Task: estimate the r2SCAN+rVV10 result for BiPtS3 (space group P3).
Answer: net magnetization 0.0 μB per atom

Task: estimate the r2SCAN+rVV10 result for orthorhombic Ru<sub>2</sub>P<sub>2</sub>Se (space group Pbcn, no. 60).
Answer: net magnetization 0.0 μB per atom

Task: estimate the r2SCAN+rVV10 result for orthorhombic Y<sub>2</sub>GeTe<sub>4</sub> (space group Pnma, no. 62).
Answer: net magnetization 0.0 μB per atom

Q: What does r²SCAN give for Sn6Ge (space group P4/mmm)?
A: The net magnetization is 0.0 μB per atom.

Task: estimate the HSEsol result for orthorhombic LiK<sub>2</sub>CsGe<sub>4</sub> (space group Pnma, no. 62).
Answer: net magnetization 0.0 μB per atom

Q: What does HSE06 give for tetragonal Zr<sub>3</sub>Hf<sub>4</sub>GeO<sub>16</sub> (space group I-4m2, no. 119)?
A: The net magnetization is 0.0 μB per atom.

Q: What does r2SCAN+rVV10 give for CuPtMo2S6 (space group P-3m1) (remark: the magnetic order is undecided)?
A: The net magnetization is 0.1 μB per atom.

Q: What does HSE06 give for orthorhombic FeO<sub>3</sub> (space group Imma, no. 74) (remark: the magnetic order is undecided)?
A: The net magnetization is 0.0 μB per atom.